First-principles data

AcNaPo2 (space group R-3m), (11-20) facet, 4.8-Å-thick slab by PBEsol -> ionization potential 4.82 eV
PdSrAs (space group P63/mmc), substitutional Ag on the Pd site, sublattice concentration 1/8 by optB88-vdW (remark: doubtful) -> near-Fermi-level density of states (DOS, window half-width ≈ 0.4 eV) 0.603 states/eV per atom
Cr2WV (space group Fm-3m), (110) facet, 6.2-Å-thick slab by r2SCAN -> near-Fermi-level density of states (DOS, window half-width ≈ 0.2 eV) 1.172 states/eV per atom
In2Au2Sn (space group P-3m1), (10-11) surface, 10.1 Å film by MACE-MPA-0 (machine-learned potential) -> surface energy per unit area 0.48 J/m²
delafossite GaCuO2 (space group R-3m), substitutional Mo on the Cu site, 25% Mo doping by PBEsol (remark: doubtful: the moment doesn't fit the electron count, so bands are partly filled on this k-mesh) -> total magnetization of the cell 4.872 μB, largest on-site spin moment 2.249 μB
AgLaOSe (space group P4/nmm), (100) facet, 10.2-Å-thick slab by LDA -> ionization potential 3.97 eV
GdVO4 (space group I41/amd) by HSE06 -> theoretical largest energy gap near the Fermi level 4.438 eV, theoretical energy separation between the highest filled and lowest empty states 4.438 eV, largest on-site spin moment 6.843 μB
Bi3Hf2Cu (space group P-4m2), neutral Hf interstitial, relative to the pure elements, supercell of 24 atoms by PET-OMat-S (machine-learned potential) -> defect formation enthalpy ΔHf 1.33 eV
ReMo3S6Te2 (space group P1), substitutional Cl on the S site (site 6 of 6), sublattice concentration 1/12 by r2SCAN+D3(BJ)-ATM+SOC -> near-Fermi-level density of states (DOS, window half-width ≈ 0.4 eV) 0.212 states/eV per atom
Mn6CoPt (space group P4/mmm) by EV93 (remark: doubtful) -> near-Fermi-level density of states (DOS, window half-width ≈ 0.4 eV) 0.777 states/eV per atom, spin polarization near EF -18.07 %, largest on-site spin moment 2.905 μB
Si2Te2I (space group P-1), sheet, 1 layer by rVV10 -> electron affinity χ 3.79 eV
Zn6HfSc5 (space group Cmmm) by WC (remark: doubtful: it includes the strain energy of another functional's geometry) -> E_form -0.31 eV per atom
Cu6La2P3 (space group P-62m), (10-10) facet, 6.2-Å-thick slab by PBEsol -> near-Fermi-level density of states (DOS, window half-width ≈ 0.2 eV) 0.362 states/eV per atom
NiRhNb (space group Amm2), (100) facet, 9.6-Å-thick slab by LDA (remark: doubtful: it includes the strain energy of another functional's geometry) -> surface energy per unit area 2.75 J/m²
ZrCu2SSeTe (space group C2/m), (001) facet, 21.1-Å-thick slab by r2SCAN -> theoretical minimum direct energy gap 0.323 eV
AlTa5Si2 (space group I4/mcm), substitutional Ge on the Si site, 6.25% Ge doping by r2SCAN -> near-Fermi-level density of states (DOS, window half-width ≈ 0.4 eV) 0.251 states/eV per atom
TiZr4Hf3N8 (space group Cm), neutral Hf monovacancy (site 3 of 3), supercell of 48 atoms by TM -> near-Fermi-level density of states (DOS, window half-width ≈ 0.4 eV) 0.303 states/eV per atom
InCu4Ag (space group F-43m) by r2SCAN+D3(BJ) -> near-Fermi-level density of states (DOS, window half-width ≈ 0.4 eV) 0.334 states/eV per atom
GaCu4Pd7 (space group P-3m1) by GAM (remark: doubtful: it includes the strain energy of another functional's geometry) -> E_form -0.25 eV per atom
Mo3Te4 (space group R-3) by r2SCAN -> cell length a 10.40 Å, c-axis lattice parameter 11.90 Å; vs expt.: a = 10.2, c = 11.65 Å
HfGe (space group Fm-3m), neutral O interstitial, 32-atom simulation cell, Ge-rich chemical potentials by r2SCAN (remark: doubtful) -> defect formation enthalpy ΔHf -1.48 eV
Al2AgMn (space group P4/mmm), neutral Mn monovacancy, supercell of 32 atoms by r2SCAN -> near-Fermi-level density of states (DOS, window half-width ≈ 0.4 eV) 0.332 states/eV per atom, spin polarization near EF -9.27 %, total magnetization of the cell 19.58 μB, largest on-site spin moment 3.085 μB
Mo2W3S6Se4 (space group Cm), isolated sheet, number of layers: 1 by HISS -> electron effective mass m* 0.33 mₑ
AlCu5Ni2Pt2 (space group C2) by PBEsol -> theoretical band gap 0.00 eV